Crystal	Symmetry	Functional	Remark	Top optical phonon [cm-1]
TiRh2Al3	P4/mmm	DFT-HSE06	without LO-TO splitting	400
GeSn5C2	Pmm2	PET-MAD-S 1.6 (machine-learned potential)	without LO-TO splitting	646